Q: What does LDA on r²SCAN+rVV10 geometries give for a wurtzite Ga0.67Sc0.33N(0001) film sandwiched between N-terminated ZrN(111) electrodes under short-circuit conditions (single-domain film of 8 cation layers, zigzag-chain ordering of the minority cation, abrupt interfaces, rocksalt ZrN coherently strained to the film) (remark: the same calculation in r2SCAN+rVV10 missed its lab check; an electrode reconstructed; includes any change in the interface's bonding)?
A: The ΔφBn on switching P from pointing toward the electrode to pointing away from it is 1.41 eV.

Q: What does HSE06-D3(BJ) on r²SCAN+rVV10 geometries give for a parallel bilayer of MoSi2N4 midway between AbBcBbA BcCaCcB and AbBcBbA CaAbAaC stacking (biaxial strain of +4%, stacking sequence read from the bottom up, capital letters denote anions) (remark: not checked against measurements; sensitive to the layer spacing, which this method didn't relax)?
A: The stacking energy relative to AbBcBbA BcCaCcB is 22.71 meV per unit cell.

Task: estimate the r²SCAN ΔSCF on r²SCAN+rVV10 geometries result for a surface Al atom (bonded to 6 O; 1.6 Å below the adsorbate-free surface's top heavy atom) beside reacted H2S (split into SH (on Al) and H (on O)) on hydroxylated α-Al2O3(1-102), with 4.1 terminal OH and 4.1 bridging OH per nm² (coverage 0.82 per nm²) (remark: its lab check passed, but had no case like this; other products may be lower).
Answer: binding energy offset of the aluminum 2p3/2 photoemission peak from the substrate's own peak 0.27 eV, Al 2p3/2 XPS shift due to initial-state effects, measured from the substrate's own peak 0.03 eV and final-state component of the Al 2p3/2 CLS (referenced to the substrate line) 0.24 eV

Task: estimate the LAK on r²SCAN geometries result for an H atom (neighbours Ga at 1.55 Å (which has 3 O), Zn at 1.98 Å (4 O); nearest O at 2.41 and 2.62 Å) at an O vacancy with one H 2.1 Å away (charge 0; as H on metal; the missing O was bonded to 2 In, 1 Ga and 1 Zn; the metals nearest to the vacant site are In at 1.7 Å, In at 1.8 Å, Ga at 2.5 Å, Zn at 2.6 Å and Zn at 3.2 Å) in a-InGaZnO (In:Ga:Zn = 2:1:3) (remark: a learned potential made the glass; this form is never the stable one in HSE06).
Answer: s-projected atomic spin population (PAW sphere) 0.009 electrons

Q: What does r²SCAN+rVV10 give for HBr-adsorbed rutile TiO2(110) (surface density 3.5 HBr nm⁻², no preadsorbed species) (1.15 nm^2 surface supercell) (remark: a rebuilt layer, which a real surface needn't reach; from a provisional projection; sensitive to the slab's thickness)?
A: The initial mean ICOHP of intact Ti–O backbonds, surface Ti later bonded to 1 added Br is -4.26 eV.

Q: What does DLPNO-CCSD(T)/CBS//B3LYP-D4 plus ωB97M-V/SMD solvation give for the aqueous cleavage of the Ga-As bond of Ga(OH)2(H2O)-AsH2 (a cluster model of GaAs) by water (no further explicit waters, etchant at 1 mol/L, hydrolysis) (remark: this method missed its lab check; includes the metal's uptake of water; the metal may hold too few waters)?
A: The G(TS2) − G(separated reactants) for the Ga–As bond-breaking step at 25 °C is 37.6 kJ mol⁻¹.

Q: What does r²SCAN ΔSCF on r²SCAN+rVV10 geometries give for a Zr atom (in C4H12N2Zr; bonded to 2 N, and to 4 O of the surface) of the adsorbed product of the step O-H* + O-Zr(NMe2)3* → (O)2Zr(NMe2)2* + HNMe2 (earlier: Zr(NMe2)4 binds at O-H and loses NMe2 as HNMe2) on hydroxylated monoclinic HfO2(-111), with 2.3 terminal OH and 2.3 bridging OH per nm² (coverage 0.76 per nm²) (remark: not checked against measurements; the product may have lower forms; less sure for a transition metal in a compound)?
A: The Zr 3d5/2 XPS binding-energy shift relative to Zr bonded to 4 N in gas-phase tetrakis(dimethylamino)zirconium is 0.33 eV, the initial-state part of the Zr 3d5/2 shift (relative to Zr bonded to 4 N in gaseous Zr(NMe2)4) is 1.06 eV and the final-state (screening) part of the Zr 3d5/2 shift (relative to Zr bonded to 4 N in gaseous Zr(NMe2)4) is -0.73 eV.

Q: What does PBEsol ΔSCF on r²SCAN+rVV10 geometries give for a Ga atom (in CH5GaN; bonded to N and C, and to 2 O of the surface) of the adsorbed product of the step O-GaMe2* + NH3 → O-GaMe(NH2)* + CH4 (earlier: GaMe3 binds at O-H and loses Me as CH4) on hydroxylated α-cristobalite SiO2(101) (single silanols, 4.9 OH/nm²) (surface coverage 0.61 nm⁻²) (remark: its lab check passed, but had no case like this; its calibration, in a metal, may not carry over; the product may have lower forms)?
A: The Ga 2p3/2 core ionization energy (relative to the vacuum level of the surface with no adsorbate, calibrated using one experimental peak) is 1123.52 eV.

Task: estimate the r²SCAN+rVV10 result for initially clean Ag(111) after adsorption of 13.9 H atoms per nm² (0.86 nm^2 surface supercell).
Answer: mean atoms-in-molecules (AIM) charge on added H attached to 3 Ag in an fcc hollow -0.20 e and mean hydrogen–silver bond length for added hydrogen bound to 3 silver atoms in a face-centered cubic hollow site 1.863 angstrom

Q: What does RPBE//r²SCAN+rVV10 give for the etch step *RhBr2 + *Br → RhBr3(g) (the Rh is an adatom, and takes Br from the terrace) on Rh(111) with 4.0 Br per nm² on its terrace (0.99 nm² cell) (remark: not checked against measurements; its electronic state is in doubt; r2SCAN+rVV10's magnetism here may be an artefact; the open-shell product is less sure)?
A: The desorption energy of the product molecule is 2.73 eV.

Q: What does r²SCAN give for Mo5Si3 (I4/mcm) (W5Si3 structure, under uniaxial tensile stress along [100])?
A: The true stress σ at a tensile strain of 15% is 24.6 GPa, the true stress σ at a tensile strain of 17.5% is 25.1 GPa, the true stress σ at a tensile strain of 20% is 25.0 GPa and the true stress σ at a tensile strain of 22.5% is 24.4 GPa.

Q: What does DD-PBE0 on HSE06 geometries give for bismuth at the indium position in c-In2O3 (charge +1, spin 1/2, on the In site with 6 O at a mean 2.19 Å, about C2 symmetry, nucleus: In with 6 O at 2.15 to 2.20 Å, 3.89 Å from the atom with the most spin, mean of 2 alike) (remark: the isotropic part lacks core polarization)?
A: The isotropic part of the ¹¹⁵In hyperfine interaction is 17.8 MHz and the axial hyperfine parameter b for indium-115 (with A∥ = a + 2b) is 1.30 MHz.

Task: estimate the ωB97M-V/SMD//B3LYP-D4 result for the aqueous cleavage of the Ge-Ge bond of GeH2-Ge on an edge of a ten-atom cage cut from germanium and capped with H, as on a (100) face (a cluster model of germanium) by water (neat H₂O, direct path not via an adduct, 3 added explicit H₂O) (remark: this method missed its lab check).
Answer: electronic energy change on forming the reactant complex from the isolated reactants -27.7 kJ mol⁻¹, electronic energy of the first intermediate relative to the separated reactants (with the bond broken and a new group on the center) 107.8 kJ/mol, electronic energy of TS2 (H transfer) relative to the separated reactants 111.6 kJ mol⁻¹, electronic energy of the post-cleavage intermediate Int2 (new ligand on the central atom) relative to the separated-reactant asymptote 107.4 kJ mol⁻¹, ΔEel of the H-transfer transition state TS3 vs. separated reactants 117.4 kJ mol⁻¹ and ΔEel(separated reactants → product complex) 6.8 kJ mol⁻¹

Task: estimate the optB88-vdW//rev-vdW-DF2 result for AlH3(N(CH3)3) adsorbed on Al/Ir-terminated IrAl(110) precovered with 3.9 Al per nm² (cell cross-section 1.02 nm^2) (remark: the same calculation in rev-vdW-DF2 missed its lab check on clean surfaces; the surface itself rearranges).
Answer: adsorption energy E_ads (negative = bound) -1.96 eV

Q: What does ωB97M-V//ωB97X-D3(BJ) give for the gas-phase formation of SiBrF3 and HBr from SiBr2F2 and HF by protonolysis?
A: The ΔHr(T = 298 K) is -63.4 kJ mol⁻¹, the reaction Gibbs free energy (T = 100 °C, p = 1 bar) is -62.9 kJ mol⁻¹, the reaction Gibbs free energy (T = 200 °C, p = 1 bar) is -62.8 kJ mol⁻¹, the reaction Gibbs free energy (T = 300 °C, p = 1 bar) is -62.6 kJ mol⁻¹ and the reaction Gibbs free energy (T = 400 °C, p = 1 bar) is -62.5 kJ mol⁻¹.

Task: estimate the DD-PBE0 on HSE06 geometries result for iron at the yttrium position in cubic Y2O3 (Ia-3) (charge +1, spin 2, on the Y site with 6 O at a mean 2.28 Å, about Ci symmetry, nucleus: Y with 6 O at 2.23 to 2.43 Å, 3.47 Å from the atom with the most spin, mean of 2 alike).
Answer: Voronoi spin population of the atom 0.002 electrons

Task: estimate the CCSD(T) with measured sublimation enthalpies and rev-vdW-DF2's formation energy of the solid result for the reaction MoO2Br2(g) + 5 SiH2I2(g) → MoSi2(s) + SiBr2(g) + 2 SiO(g) + 5/2 H2(g) + 5 HI(g) + 5 I(g).
Answer: enthalpy of reaction at 298 K 12.02 eV

Task: estimate the r²SCAN on r²SCAN+rVV10 geometries result for the reaction Ge-Ge + HF → Ge-F + H-Ge of one molecule with one Ge-Ge bond in GeSe glass (for one 2.55 Å bond taken as typical, between an attacked Ge with 2 Se and 2 Ge nearest neighbours and a leaving Ge with 3 Se and 1 Ge at 105°, 115° and 132° to the bond) (remark: not checked against measurements; a learned potential made the glass).
Answer: energy of the pre-reaction complex relative to the gas-phase molecule and the bare glass 0.40 eV

Q: What does DD-PBE0 on HSE06 geometries give for tungsten at the gallium position in GaP (charge +1, spin 1, about Td symmetry, nucleus: P with 4 Ga at 2.35 to 2.37 Å, 4.54 Å from the atom with the most spin, mean of 12 alike)?
A: The Voronoi spin population of the atom is 0.005 electrons.

Task: estimate the r²SCAN+rVV10 result for an α-In2Se3-type monolayer of Al2SeTe2 (Se-Al-Te-Al-Te from the bottom) (polar phase with the 4-coordinated metal on the bottom, coherent switching at fixed cell from the state with the 4-fold metal below and 6-fold above, s: path length over all atoms) (remark: not checked against measurements).
Answer: height of the middle anion above the metals' mean at s = 4.93 Å -0.40 angstrom

Task: estimate the HSE result for gold at the indium position in InP (charge +1, spin 3/2, about Td symmetry, nucleus: In with 4 P at 2.56 Å, 7.24 Å from the atom with the most spin, mean of 12 alike) (remark: the ground state is unsure).
Answer: Voronoi spin population of the atom 0.001 electrons and spin-up minus spin-down p occupation in the atom's PAW sphere 0.002 electrons

Q: What does ωB97M-V//ωB97X-D3(BJ) give for dissociative electron capture by gaseous TaCl4(NiPr2) to form the TaCl4⁻ anion and neutral NiPr2 (remark: not checked against measurements; a ground state's spin is unsure)?
A: The 0 K thermochemical threshold energy is 1.27 eV.

Task: estimate the r²SCAN result for an O vacancy with 2 N in place of 2 O beside it near the interface of orthorhombic Hf0.5Zr0.5O2(100) on amorphous Al2O3 (z = 0.0 Å into amorphous Al2O3, with z = 0 at interface 1) (remark: one site in one model; shallow levels aren't counted; involves a charge at which two N have bonded as N2 or its anion; the defect moves or rebonds away from this site; a nearby site is lower; a lower state of another sort isn't counted; includes a wider rearrangement of the stack; its depth differs with its charge).
Answer: lowest-energy charge state with the Fermi level at the valence-band maximum of orthorhombic Hf0.5Zr0.5O2 6 e and favored charge state at EF = EC of orthorhombic Hf0.5Zr0.5O2 -2 e

Q: What does r²SCAN with a full core hole give for an O atom (neighbours Zn at 1.93 Å (which has 4 O), Zn at 1.94 Å (4 O), Ga at 2.02 Å (5 O), In at 2.25 Å (6 O)) in a-InGaZnO (In:Ga:Zn = 5:1:6) (sample 6, generated by quenching, no defect introduced, smeared by 1 eV, energy axis anchored to the peak position measured for ZnO) (remark: such values missed their lab check; a learned potential made the glass)?
A: The onset energy of the oxygen K-edge NEXAFS spectrum at the 0.25 Mb level is 532.27 eV, the intensity-weighted mean energy of the O K-edge absorption (528–548 eV) is 538.58 eV, the O K-edge XANES peak energy (peak 1 of 2) is 534.9 eV and the E_peak (O K-edge XAS, 2nd of 2 peaks) is 537.6 eV.